Computed values

* Hf5Fe4Rh (space group P4/mmm): r2SCAN Vzz(Rh) -4.72 ×10²¹ V/m², EFG asymmetry parameter η at the Rh site 0.00